Calculated properties

orthorhombic Ac₃SbP₂ in Immm, orthorhombic / r2SCAN+rVV10 / computed band gap: 0.0 eV